DFT results

Crystal & Symmetry & System & Functional & Computed VBM–CBM gap [eV] & observed \\
\hline
cubic TiBaO$_{3}$ & - & +2.4% biaxial strain in the (111) plane & rSCAN & 1.89 & unstrained TiBaO3 (Pm-3m): band gap = 3.41 eV (thermal gap from high-temperature equilibrium conductivity (above 600 C), conductivity minimum vs PO2) \\
Ca2AlNbS6 & R3 & - & HSE06@PBE & 2.36 & - \\